Simulation summary

monoclinic HfO2 (P21/c), Br on O's site, on the O site with 3 Hf neighbours at a mean 2.08 Å, net spin 1 μB at charge 0 and 0 μB at charge -1 / HSE06 / ε(0/-) − E$_{v}$: 5.50 eV / E$_{c}$ − ε(0/-): 0.22 eV